Computed values

We ran ωB97M-V//r²SCAN+rVV10 on the reaction O-[C10H23Si]* + Hf(NMe2)4 → O-Hf(NMe2)3* + [C10H23Si]NMe2 (Hf(NMe2)4 = tetrakis(dimethylamido)hafnium) at a full inhibitor layer of (dimethylamino)dimethyl(octyl)silane (bound by SiMe2(nOct)(NMe2) + H* → SiC10H23* + C2H7N; 2.8 per nm²), less one molecule per cell, on amorphous SiO2 with 4.1 OH per nm² (1.45 nm² cell) (remark: not checked against measurements; one patch of a glass that a learned potential made; other bonds change too; the reference layer relaxed to a lower form; the slab has a lower form) and found that its reaction energy before product desorption, relative to the separated reactants is -1.00 eV.
When tetrakis(ethylmethylamido)hafnium adsorbed on H-covered Ru(0001) (1 ML, fcc sites) (1.01 nm² surface unit cell) is calculated with transition-state theory on rev-vdW-DF2//r²SCAN+rVV10 (remark: not checked against measurements; another reaction may be faster; crowded by its periodic images), the activation energy for molecular desorption from the Arrhenius equation at 250 °C is 0.98 eV, the log10[k_des,mol (s⁻¹)] at 150 °C is 7.7, the log10[k_des,mol (s⁻¹)] at 250 °C is 9.9, the log10[k_des,mol (s⁻¹)] at 350 °C is 11.4 and the log10[k_des,mol (s⁻¹)] at 450 °C is 12.5.
We ran optB88-vdW//r²SCAN+rVV10 on the reaction O-H* + Y(MeCp)3 → O-Y(MeCp)2* + MeCpH (Y(MeCp)3 = tris(methylcyclopentadienyl)yttrium) at a full inhibitor layer of butanethiol (bound by BuSH + OH* → C4H9S* + H2O; 3.3 per nm²), less one molecule per cell, on amorphous HfO2 with 6.7 OH/nm² (1.19 nm² surface unit cell) (remark: not checked against measurements; one patch of a glass that a learned potential made) and found that its reaction energy before product desorption, relative to the separated reactants is -1.59 eV.
We ran r²SCAN+rVV10 on the reaction Ru(tmm)(CO)3 → Ru(tmm)(CO)2* + CO* (Ru(tmm)(CO)3 = tricarbonyl(trimethylenemethane)ruthenium) at a full inhibitor layer of butanoic acid (bound by nPrCOOH → C4H7O2* + ½ H2; 5.6 per nm²), less one molecule per cell, on TiN(100) (clean surface) (1.78 nm² surface unit cell) (remark: not checked against measurements; a higher saddle may lie on the way; from a constrained structure, not a true saddle; its electronic state is in doubt) and found that its barrier height measured from the adsorbed state is 2.44 eV.
We ran transition-state theory on r²SCAN+rVV10 on MoCl5 adsorbed on a full inhibitor layer of (3-aminopropyl)triethoxysilane (bound by APTES → SiC7H18NO2* + C2H5O*; 1.3 per nm²), less one molecule per cell, on clean tungsten (110) surface (1.48 nm² periodic slab, gas held at 10 Pa) (remark: not checked against measurements; with estimated vibrations) and found that its log10(equilibrium coverage) of the molecularly adsorbed species at 400 °C, as a fraction of sites and with reactions neglected is 0.0.
When bis(ethylcyclopentadienyl)ruthenium adsorbed on a full inhibitor layer of 3-hexyne (bound by hexyne + H* → C6H11*; 2.7 per nm²) on a-MoO3 surface (4.1 OH nm⁻²) representing the native oxide of molybdenum (1.46 nm² periodic slab, gas held at 10 Pa) is calculated with transition-state theory on rev-vdW-DF2//r²SCAN+rVV10 (remark: not checked against measurements; one patch of a glass that a learned potential made; with estimated vibrations), the log10(equilibrium coverage) of the molecularly adsorbed species at 250 °C, as a fraction of sites and with reactions neglected is -9.5.
When the reaction [C4H9S]* + HfCl4 → Cl* + [C4H9S]HfCl3 at a full inhibitor layer of butanethiol (bound by BuSH → C4H9S* + ½ H2; 5.6 per nm²) on clean copper (110) surface (1.08 nm² periodic slab, gas held at 10 Pa) is calculated with transition-state theory on rev-vdW-DF2//r²SCAN+rVV10 (remark: not checked against measurements; from a constrained structure, not a true saddle; the top may be a constrained point on the way into the layer; with estimated vibrations), the Arrhenius activation energy of the reaction from the adsorbed state at 250 °C is 1.91 eV, the log k (base 10, k in s⁻¹) for the surface reaction from the adsorbed state at 250 °C is -6.3 and the lg of the reactive collision probability at the surface at 250 °C is -21.1.